Formula & Symmetry & Case & Method & Remark & Result \\
\hline
cubic diamond (carbon) & - & substitutional Cl (Cl$_{C}$), μ$_{tot}$(q = +1) = 2 μB, μ$_{tot}$(q = 0) = 3 μB & HISS & the spin is unsure; such barriers missed their lab check, and real ones can be far lower & electron capture barrier from Marcus theory (initial charge state +1) 1.23 eV; Marcus activation energy for hole capture by the defect in charge state 0 1.53 eV \\
zinc-blende Si$_{0.5}$Ge$_{0.5}$ & F$\bar{4}$3m & H–O complex (H$_{i}$–O$_{i}$), ordered alloy, total magnetic moment 0 μB for q = +1 and 1 μB for q = 0, metastable configuration for q = 0 & DFT-r2SCAN & one charge is never the lowest (negative U); one charge would lose its carrier to a band; depends on the cell's size; such values missed their lab check & emission FWHM at 0 K for hole capture in charge state 0 0.04 eV \\